DFT results

Crystal & System & Theory & Remark & Migration energy of the Ta–vacancy pair on Ru sites along [2-1-10] [eV] & Migration energy of the Ta–vacancy pair on Ru sites along [01-10] [eV] \\
\hline
Ta diffusion along the coincidence interface of Ru(0001) with Ti-terminated TiN(111) & matched at 16:13 surface cells, rotated by 13.9°, TiN strained by 0.3% and 0.3% & DFT (PBEsol) & the same calculation in r2SCAN missed its lab check; an idealized interface & 2.80 & 2.80 \\